Crystal	Symmetry	System	Functional	Remark	Configurational energy relative to the ordered R3 structure containing 46% unlike pairs [meV atom⁻¹]
HfMg2GeO6	No. 146	R3 atomic arrangement with 23% mixed pairs	SCAN	doubtful: it includes the strain energy of another functional's geometry	67.95